Calculated properties

According to r2SCAN+rVV10, the reaction Si-N + HCl → Si-Cl + H-N of one molecule with one Si-N bond in hydrogenated amorphous silicon carbonitride (SiCN:H) with 39% H (modelled as Si36N22C28H54) (at one 1.77 Å bond picked as typical, with the attacked Si bonded to 1 N and 3 C, and the leaving N to 3 Si at angles of 113° and 119° to the bond) (remark: the glass is a bond-switching model; the highest of 2 saddles; rough, as the saddle's unstable mode wasn't resolved) has a zero-point correction to the transition-state energy (relative to the free gas and the empty glass) of 0.12 eV.
At the r2SCAN+rVV10 level, the etch step SF4(g) → F (on 1 Mg) + SF3 (on 2 Mg and 1 O) (SF4 breaking its S-F bond) on bare MgO(100) (1.41 nm² cell) (remark: the saddle covers only a later part of the step) shows a zero-point correction to the transition-state energy (relative to the separated reactants) of 0.02 eV.
According to r2SCAN+rVV10, the reaction Si-N + H2O → Si-OH + H-N of one molecule with one Si-N bond in amorphous Si$_{52}$N$_{56}$H$_{16}$ (a model of Si-rich SiN:H at 13 at.% H concentration) (one bond chosen as representative, 1.71 Å long, coordination 4 N at the attacked Si and 3 Si at the leaving N, angles to the bond at that N 105° and 117°) (remark: the glass is a bond-switching model; the attacked bond doesn't fully break) has a zero-point correction to the transition-state energy (relative to the free gas and the empty glass) of 0.00 eV.
At the r2SCAN+rVV10 level, the reaction N-H* + HfCl4 → N-HfCl3* + HCl (first ligand exchange) on β-Si3N4(0001) with 6.0 NH2 and 6.0 NH per nm² (1.50 nm² cell) shows a zero-point correction to the transition-state energy (relative to the separated reactants) of -0.08 eV and a zero-point correction to the reaction energy (from the separated reactants to the separated products) of -0.12 eV.
At the r2SCAN+rVV10 level, the reaction Si-O + HF → Si-F + H-O of one molecule with one Si-O bond in amorphous SiOC (9 at.% C, no H, modeled as Si$_{42}$C$_{10}$O$_{64}$) (single typical site: bond length 1.63 Å, Si under attack with 4 O neighbors, departing O with 2 Si neighbors and a bond angle of 134°) (remark: the glass is a bond-switching model; the attacked bond doesn't fully break) shows a zero-point correction to the transition-state energy (relative to the free gas and the empty glass) of 0.02 eV and a zero-point correction to the reaction energy (from the free gas and the empty glass) of 0.12 eV.
At the r2SCAN+rVV10 level, the reaction Si-Si + HF → Si-F + H-Si of one molecule with one Si-Si bond in amorphous SiOₓ with x = 1.5 (modelled as Si44O66) (at one 2.33 Å bond picked for a low transition state, with the attacked Si bonded to 2 O and 2 Si, and the leaving Si to 2 O and 2 Si at angles of 101°, 111° and 122° to the bond) (remark: the glass is a bond-switching model; the highest of 2 saddles) shows a zero-point correction to the transition-state energy (relative to the free gas and the empty glass) of -0.07 eV.
According to r2SCAN+rVV10, the reaction La-O + H2O → La-OH + H-O of one molecule with one La-O bond in LaAlO$_{3}$ glass (one reaction site selected for a low transition state, bond length 2.5 Å, 6 O on the attacked La, 1 Al and 3 La on the leaving O, angles to that bond at O of 91°, 111° and 141°) (remark: a learned potential made the glass; other bonds change too; the attacked bond doesn't fully break) has a zero-point correction to the transition-state energy (relative to the free gas and the empty glass) of 0.00 eV and a zero-point correction to the reaction energy (from the free gas and the empty glass) of 0.09 eV.
According to r2SCAN+rVV10, the reaction Si-N + NH3 → Si-NH2 + H-N of one molecule with one Si-N bond in amorphous Si2N2O (at one 1.72 Å bond picked as typical, with the attacked Si bonded to 4 N, and the leaving N to 3 Si at angles of 118° and 128° to the bond) (remark: a learned potential made the glass; the attacked bond doesn't fully break) has a zero-point correction to the transition-state energy (relative to the free gas and the empty glass) of 0.01 eV.